a Ge dangling bond (backed by three O) near the interface of nitrided GeO2 on Ge(001), 5.1 Å into the amorphous GeO2 from interface 1, total charge +1, reaction: Ge-H + H on an anion → bare Ge + H2 by DFT (r2SCAN) (remark: one path at one site in one model; not checked against measurements) => energy of the initial state with respect to a lone neutral dangling bond, a free H2 molecule and a hole at the Ge VBM -0.77 eV
Ge dangling bond back-bonded to three Ge atoms near the Al2O3/Ge(001) interface, 0.6 Å into the Ge from interface 2, the lower (001) face of Ge against Al2O3, total charge +1, reaction: Ge-H + H on an anion → bare Ge + H2 by hybrid DFT (HSE06) (remark: one path at one site in one model; the path dips below its start; the reactants have a lower arrangement; not checked against measurements) => energy of the initial state with respect to a lone neutral dangling bond, a free H2 molecule and a hole at the Ge VBM -1.72 eV